Q: What does RPBE//rev-vdW-DF2 give for CH2NH* → CHNH* + H* on D0₂₃-ZrAl3(110), Al-terminated (remark: not checked against measurements)?
A: The reaction energy for separately adsorbed reactants and products is 0.14 eV.

Task: estimate the DD-PBE0 on HSE06 geometries result for substitutional Zn adjacent to the Ni interstitial in Si-I (charge 0, spin 1, about C3v symmetry, nucleus: Zn with 4 Si at 2.26 to 2.52 Å and 1 Ni at 2.30 Å, part of the defect, 2.3 Å from the atom with the most spin) (remark: the ground state is unsure; the isotropic part lacks core polarization).
Answer: ⁶⁷Zn Fermi contact parameter a -4.85 MHz and b(⁶⁷Zn) (hyperfine convention A∥ = a + 2b) -3.58 MHz

Task: estimate the LDA result for a parallel bilayer of GaSe-type InS in AbbA BccB stacking (stacking listed bottom to top, anions in uppercase) (remark: not checked against measurements).
Answer: vertical distance between the nearest atomic planes of adjacent layers 2.800 angstrom, potential step (top vacuum minus bottom vacuum) 5.7 mV, interlayer C-mode frequency (rigid-layer approximation) 16.5 cm-1, rigid-layer breathing mode frequency 27.6 cm-1 and atom-averaged electrostatic potential of the upper layer minus that of the lower layer 4.9 mV

Task: estimate the r2SCAN with HSE06 band edges result for a Be dopant on an Y site in YAG (Y3Al5O12) (under the most favourable growth conditions for the dopant, Δμ_Be = -4.85 eV and Δμ_Y = -8.32 eV relative to the elemental phases) (remark: not checked against measurements).
Answer: formation energy at the VBM for charge state -1 5.63 eV and formation energy with the Fermi level at midgap 2.50 eV

Q: What does r²SCAN give for BP:Te (F-43m, [Te] = 1.3×10²¹ cm⁻³, 3.12% of the P sublattice) (periodically doped with neutral impurities, r2SCAN cell parameters from before doping, excluding SOC) (remark: the same calculation in HSE06 missed its lab check)?
A: The theoretical host band gap change from the same number of free electrons alone (jellium countercharge, no dopant atoms) is -0.010 eV, the m*_opt (undoped host + jellium, same electron concentration) is 0.413 mₑ and the bare plasma energy of the jellium-doped host at the same electron density is 2.11 eV.

Task: estimate the r2SCAN+rVV10 result for a shorted wurtzite-Al0.67Sc0.33N (0001) capacitor with W(110) as the lower and Al(111) as the upper electrode (8 cation planes thick, ordered alloy with zigzag chains of the rarer cation, bcc W and fcc Al strained to fit the film, abrupt single-domain model, polarized away from the top interface, planes counted from the interface that the polarization points away from) (remark: not checked against measurements; an electrode reconstructed).
Answer: out-of-plane component of the cation–anion relative polar displacement for cation layer 1 0.50 angstrom, out-of-plane component of the cation–anion relative polar displacement for cation layer 2 0.53 angstrom, out-of-plane component of the cation–anion relative polar displacement for cation layer 3 0.53 angstrom, out-of-plane component of the cation–anion relative polar displacement for cation layer 4 0.52 angstrom, out-of-plane component of the cation–anion relative polar displacement for cation layer 5 0.52 angstrom and out-of-plane component of the cation–anion relative polar displacement for cation layer 6 0.52 angstrom

Q: What does ωB97M-V//ωB97X-D3(BJ) give for the silyl-transfer reaction IrCl(CO)3 + SiH2Cl2 → Ir(SiHCl2)(CO)3 + HCl in the gas phase (remark: not checked against measurements)?
A: The enthalpy of the singlet transition state for step 1 of 2 relative to the separated reactants at 298 K is 15.1 kJ/mol.

Q: What does DD-RSH-CAM give for Rh on Si's site in HfSiO4 (space group I41/amd)?
A: The zero-phonon energy for electron capture at a centre of charge 0 is 4.80 eV, the reorganization energy for electron capture by the q = 0 defect is 1.08 eV, the mean phonon energy Eph for capture of an electron by the 0 charge state is 83 meV, the classical nonradiative multiphonon (NMP) barrier for electron capture in charge state 0 is 3.19 eV, the photoluminescence peak energy for radiative recombination of a conduction-band electron with the defect in charge state 0 is 3.72 eV and the photoluminescence linewidth at 300 K for recombination of a conduction-band electron with the defect in charge state 0 is 0.73 eV.

Task: estimate the r²SCAN result for Pd-doped Ir Σ5 (310)[001] symmetric tilt grain boundary (fcc) (Ir substitutional site, 1.8 Å off the boundary plane, 1 solute/0.94 nm²) (remark: this method missed its lab check).
Answer: E_seg relative to a substitutional site in bulk Ir (negative if bound) -0.04 eV

Task: estimate the r2SCAN+rVV10 result for a C atom (bonded to 3 H and C, and to Hf of the surface; one of 2 alike) of intact adsorbed ZnEt2 on HfO2(001) (monoclinic, clean surface) (adsorbed at an areal density of 0.95/nm²) (remark: the surface is metastable, as it has a lower form).
Answer: C-H bond length (min) 1.09 angstrom, longest C-H bond distance 1.12 angstrom, r(C-C) 1.53 angstrom, distance from adsorbate C to the bonded surface Hf atom 2.90 angstrom and Δz above the uppermost heavy atom of the adsorbate-free surface 2.0 angstrom

Q: What does ωB97X-D3(BJ) give for the gas-phase reaction MoH2Cp2 + SiH(NH2)3 → MoH3Cp + Si(NH2)3(cyclo[CHCHCHCHCH]) (second reactant: a molecular model of a hydride on nitride; surface modeled: silicon nitride) (remark: another of the model's groups binds in the highest saddle, which may lie too low)?
A: The entropy of activation at 298 K and 1 bar relative to the separated reactants on the triplet path is -156.6 J/(mol K) and the ΔZPE‡ relative to separated reactants (triplet path) is -5.5 kJ/mol.

Q: What does r2SCAN on r2SCAN+rVV10 geometries give for a surface O atom (bonded to Ge, and to Si of the adsorbate; 0.1 Å above the adsorbate-free surface's top heavy atom) beside the adsorbed product of the step O-H* + SiH(NMe2)3 → O-SiH(NMe2)2* + HNMe2 on Ge(100)-2×1 surface saturated with H–Ge–Ge–OH dimers, all oriented the same way within a row (adsorbed at an areal density of 0.78/nm²) (remark: the product may have lower forms)?
A: The Bader charge on O in the ground state is -1.45 e and the final-state Bader charge of O, including the core-hole charge is -0.86 e.

Q: What does PW6B95-D3(BJ)//ωB97X-D3(BJ) give for the initial complex formed between TaI5 and SiHCl in the gas phase en route to the insertion product Ta(SiHClI)I4 (spin singlet) (remark: not checked against measurements)?
A: The 298 K enthalpy referenced to the isolated reactants is -132.7 kJ/mol.

Q: What does r²SCAN give for N at the coincidence interface of Cu(111) with N-terminated wurtzite AlN(000-1) (minimum-energy site, areal solute density 1/0.72 nm⁻², commensurate 13:9 surface cells, θ = 13.9°, ε(AlN) = -2.2%, -2.2%) (remark: an idealized interface, with no sites tried inside the AlN)?
A: The smallest N-Cu spacing around the N solute is 1.90 angstrom, the Bader charge of the N solute is -1.18 e and the V_Voronoi of the N solute is 8.1 Å3.

Q: What does transition-state theory with Eckart tunneling on ωB97M-V//ωB97X-D3(BJ) give for the gas-phase abstraction Ru(PhEt)(chd) + F → Ru(cyclo[C(CHCH3)CHCHCHCHCH])(chd) + HF (PhEt: ethylbenzene, chd: 1,3-cyclohexadiene) (remark: not checked against measurements; in ωB97M-V at 300 °C it's limited by collisions, so only an upper bound; overstated, as the saddle lies below the reactants)?
A: The log10(k∞/k_coll) at 100 °C is 0.0, the log10(k∞/k_coll) at 200 °C is 0.0, the log10(k∞/k_coll) at 300 °C is 0.0 and the log10(k∞/k_coll) at 400 °C is 0.0.

Q: What does r²SCAN give for Y on Al's site next to a vacancy of O in alpha-Al2O3 (space group R-3c) (charge +2)?
A: The atoms-in-molecules (AIM) charge of one oxygen atom 1.6 Å from the defect's center is -1.61 e, the atoms-in-molecules (AIM) charge of one aluminum atom 2.0 Å from the defect's center is 2.49 e, the atoms-in-molecules (AIM) charge of one oxygen atom 2.0 Å from the defect's center is -1.68 e, the atoms-in-molecules (AIM) charge of one oxygen atom 2.2 Å from the defect's center is -1.64 e, the atoms-in-molecules (AIM) charge of one oxygen atom 2.5 Å from the defect's center is -1.62 e and the atoms-in-molecules (AIM) charge of one oxygen atom 2.6 Å from the defect's center is -1.64 e.